| Formula | Symmetry | Method | Result |
|---|---|---|---|
| Tl2CeSb2S6 | C2/m | r2SCAN+rVV10 | mean Bader charge on thallium atoms 0.63 e; mean Bader charge on cerium atoms 1.93 e; mean Bader charge on antimony atoms 1.31 e; mean Bader charge on sulfur atoms -0.97 e |
| YCoSn3 | Cmmm | DFT (r2SCAN) | mean Bader charge on yttrium atoms 1.66 e; mean Bader charge on cobalt atoms -0.68 e; mean Bader charge on tin atoms -0.32 e |
| orthorhombic Ca2AlRhO5 | Cmc2_1, orthorhombic | DFT (r2SCAN) | mean Bader charge on calcium atoms 1.57 e; mean Bader charge on aluminum atoms 2.56 e; mean Bader charge on rhodium atoms 1.25 e; mean Bader charge on oxygen atoms -1.39 e |
| orthorhombic TlCaGaO4 | Cmcm, orthorhombic | DFT (r2SCAN) | mean Bader charge on thallium atoms 1.49 e; mean Bader charge on calcium atoms 1.61 e; mean Bader charge on gallium atoms 1.89 e; mean Bader charge on oxygen atoms -1.25 e |
| monoclinic Y3NiGe3 | C2/m, monoclinic | DFT (r2SCAN) | mean Bader charge on yttrium atoms 1.58 e; mean Bader charge on nickel atoms -0.65 e; mean Bader charge on germanium atoms -1.37 e |
| orthorhombic KLaSi(CN2)4 | P2_12_12, orthorhombic | DFT (r2SCAN) | mean Bader charge on potassium atoms 0.89 e; mean Bader charge on lanthanum atoms 2.25 e; mean Bader charge on silicon atoms 3.22 e; mean Bader charge on carbon atoms 1.79 e; mean Bader charge on nitrogen atoms -1.69 e |
| tetragonal Sc5Co2As | I4/mcm, tetragonal | DFT (r2SCAN) | mean Bader charge on scandium atoms 1.30 e; mean Bader charge on cobalt atoms -2.12 e; mean Bader charge on arsenic atoms -2.27 e |
| cubic RbNa2Si17 | Fd-3m, cubic | DFT (r2SCAN) | mean Bader charge on rubidium atoms 0.80 e; mean Bader charge on sodium atoms 0.82 e; mean Bader charge on silicon atoms -0.14 e |
| monoclinic Sr2AuGa | P2_1/m, monoclinic | DFT (r2SCAN) | mean Bader charge on strontium atoms 1.31 e; mean Bader charge on gold atoms -1.58 e; mean Bader charge on gallium atoms -1.04 e |
| monoclinic Li3Y2ScTe6 | C2/m, monoclinic | r2SCAN+rVV10 | mean Bader charge on lithium atoms 0.90 e; mean Bader charge on yttrium atoms 1.86 e; mean Bader charge on scandium atoms 1.72 e; mean Bader charge on tellurium atoms -1.36 e |
| Cs2GaP3O10 | P21/c | DFT (r2SCAN) | mean Bader charge on cesium atoms 0.92 e; mean Bader charge on gallium atoms 2.14 e; mean Bader charge on phosphorus atoms 3.87 e; mean Bader charge on oxygen atoms -1.56 e |
| orthorhombic CoPd3O6 | Cmmm, orthorhombic | r2SCAN+U | mean Bader charge on cobalt atoms 1.45 e; mean Bader charge on palladium atoms 1.32 e; mean Bader charge on oxygen atoms -0.90 e |
| tetragonal NiCuBi | P4/nmm, tetragonal | DFT (r2SCAN) | mean Bader charge on nickel atoms -0.13 e; mean Bader charge on copper atoms -0.03 e; mean Bader charge on bismuth atoms 0.16 e |
| hexagonal SrZn2Ga3 | P6/mmm, hexagonal | DFT (r2SCAN) | mean Bader charge on strontium atoms 1.35 e; mean Bader charge on zinc atoms -0.13 e; mean Bader charge on gallium atoms -0.37 e |
| trigonal Ni2ZnGa2 | P-3m1, trigonal | DFT (r2SCAN) | mean Bader charge on nickel atoms -0.42 e; mean Bader charge on zinc atoms 0.28 e; mean Bader charge on gallium atoms 0.28 e |
| monoclinic Ca2FePdO6 | P2_1/c, monoclinic | r2SCAN+U | mean Bader charge on calcium atoms 1.61 e; mean Bader charge on iron atoms 1.94 e; mean Bader charge on palladium atoms 1.50 e; mean Bader charge on oxygen atoms -1.11 e |